Within r²SCAN, Hf3Zr3AuSb2 [P-62m, no. 189] is found to have a Hf 5d contribution to N(E_F) in states per eV per Hf atom of 0.70, a Zr 4d contribution to N(E_F) in states per eV per Zr atom of 0.74, an Au 5d contribution to N(E_F) in states per eV per Au atom of 0.11, a Sb 5s contribution to N(E_F) in states per eV per Sb atom of 0.006 and a Sb 5p contribution to N(E_F) in states per eV per Sb atom of 0.056.
ZnMn3N2 [P63/mmc] was studied in r²SCAN (remark: metallic, and in good metals electrons carry most of the heat), where its B/G equals 1.32, its longitudinal sound velocity v_L equals 6.05 km s⁻¹, its shear-wave speed c_s equals 3.71 km s⁻¹, its average elastic wave velocity v_m equals 4.09 km s⁻¹, its Debye temperature equals 548 K and its minimum phonon thermal conductivity equals 1.5 W/mK.
C16H13NO2 [P-1, no. 2] was studied in HSE, where its calculated E_g equals 4.38 eV.
Ba2AuBi [Fm-3m, no. 225] was studied in r2SCAN+rVV10, where its formation energy per atom equals -1.03 eV/atom.
MgTiAu6 [C2/m, no. 12] was studied in r²SCAN, where its magnitude of the Ti quadrupole coupling constant equals 10.5 MHz and its highest Ti NQR frequency equals 2.16 MHz.
Within r2SCAN+U, CoMnPtO6 [P-31c, no. 163] is found to have an absolute value of the spin moment μ_S at the Mn site (SOC included) of 2.70 μB, an absolute value of the spin moment μ_S at the Pt site (SOC included) of 0.18 μB and a net spin magnetisation including spin-orbit coupling of 2.09 μB per formula unit.
Ba2Pd3InGa4 [P-4m2, no. 115] was studied in r²SCAN, where its shear elastic modulus equals 13.4 GPa, its modulus of elasticity in tension equals 37.8 GPa, its Poisson's ratio (μ) equals 0.41, its mass density equals 7.36 g cm⁻³, its bulk modulus (K) equals 68.7 GPa and its A_U equals 6.3.
Within r²SCAN, TiB [Pnma] is found to have an average Bader volume per Ti atom of 9.7 Å³ and an average Bader volume per B atom of 11.5 Å³.
Within r²SCAN, BaNi2Si2 [P4/nmm, no. 129] is found to have an unscreened Drude plasma energy of 4.68 eV, a lowest principal unscreened plasma frequency of 2.25 eV, a lowest plasmon energy of 12.05 eV, a −ε′/ε″ (633 nm) of 0.15, an opaque-surface solar absorptance α_sol of 44 % and a visible transmittance T_vis at a film thickness of 10 nm of 35 %.
Within r2SCAN+rVV10, Pt3RhTe8 [R-3m, no. 166] is found to have a density of electronic states at ε_F of 0.27 per eV per atom.
PbCdMn2Br8 [P2/m, no. 10] was studied in r2SCAN+U+rVV10, where its electron effective mass m_n* (density of states) equals 0.76 m_0, its 300 K effective density of conduction-band states N_C equals 1.6e+19 cm⁻³, its energy difference from the first conduction band to the next with the same spin equals 0.41 eV, its hole eff. mass equals 1.3 m_0, its m_dh* equals 2.0 m_0 and its VB effective density of states at room temperature equals 7.3e+19 cm⁻³.
Within r2SCAN+rVV10, Tl2PrNdS4 [P2/m, no. 10] is found to have an average Bader volume per Tl atom of 30.5 Å³, an average Bader volume per Pr atom of 19.9 Å³, an average Bader volume per Nd atom of 19.2 Å³ and an average Bader volume per S atom of 30.7 Å³.
Within r²SCAN, Sr2Ir4GaSi3 [P-4m2] is found to have an occupation n_3p per Si atom of 2.9 and a centroid of the occupied Si 3p PDOS (E_F = 0) of -4.15 eV.
SrCa2 [P-3m1, no. 164] was studied in r²SCAN, where its density of electronic states at ε_F equals 1.03 per eV per atom.
Within r²SCAN, Sc8Fe2Au [C2/m, no. 12] is found to have an occupation n_3d per Sc atom of 1.9, a centroid of the occupied Sc 3d PDOS (E_F = 0) of -1.35 eV, an occupation n_3d per Fe atom of 6.9, a centroid of the occupied Fe 3d PDOS (E_F = 0) of -2.01 eV, an occupation n_5d per Au atom of 9.5 and a centroid of the occupied Au 5d PDOS (E_F = 0) of -4.97 eV.
Within r2SCAN+U, Cr2TiO5 [C2/c, no. 15] is found to have a magnitude of the Ti quadrupole coupling constant of 38.5 MHz and a highest Ti NQR frequency of 8.09 MHz.